At the BEEF-vdW against the same structure level, calcium metaborate in Pbcn (compare: structure) shows an E − E_ref in BEEF-vdW (ref: lower-energy structure in the trial report) of -11 meV atom⁻¹.
According to r²SCAN, SnTa2Hf2 in R-3m has a V/N of 20.1 A^3/atom.
At the r²SCAN level, Al5Ba4Ge3 in P-6m2 shows a formation energy of -0.51 eV/atom.
In experiments on AgBiTe2 (rocksalt (B1), Fm-3m), the band gap is 0.3 eV. At the HSE06 level, silver bismuth telluride in R-3m shows a theoretical Eg (direct) of 1.38 eV.
At the PBE level, K7Au6 in I4/mmm shows a crystal density of 5.28 g/cm³, an energy relative to competing phases of 22 meV atom⁻¹, a cohesive energy of 2.14 eV/atom and a DOS(EF) of 0.19 per eV per atom.
At the r²SCAN+U+rVV10 level, Co2BaO3 in Imm2 shows a formation energy of -1.71 eV/atom.
According to r²SCAN, AlIr3Lu2 in P63/mmc (nonmagnetic calculation) has a V/N of 17.1 A^3/atom.
According to r²SCAN, Sn5In3Au4 in P21 has a formation energy of -0.13 eV/atom.
At the r²SCAN+rVV10 level, Ra2BiI in R-3m shows a net magnetization of 0.00 μ_B/atom.
At the HSE06 level, Li7Si2B3O12 in P-4 shows a theoretical Eg (direct) of 8.08 eV.
According to r²SCAN, InAl4As5 in P21 has a V/N of 23.9 A^3/atom.
At the PBEsol+DMFT at 600 K, paramagnetic level, MnCaSi2O6 in C2/c (double counting: following, kelvin: 600) shows a DMFT band gap in the paramagnetic phase of 4.8 eV, a maximum persistent local moment μ_loc (one Cartesian component, paramagnetic DMFT) of 4.9 Bohr magnetons and a maximum root-mean-square z component of the instantaneous local moment in DMFT of 4.87 Bohr magnetons.
According to r²SCAN, VLiB4 in P6/mmm has a net magnetization of 0.00 μ_B/atom.
At the r²SCAN level, Ni3Mn2La in P6/mmm shows a V/N of 15.8 A^3/atom.
According to PBE, Ba3Ca3InBi2 in P-62m has a crystal density of 5.00 g/cm³, an energy relative to competing phases of -17 meV atom⁻¹, a cohesive energy of 2.79 eV/atom and a DOS(EF) of 0.87 per eV per atom.
At the r²SCAN level, ReNaN2 in R-3m shows a V/N of 10.8 A^3/atom.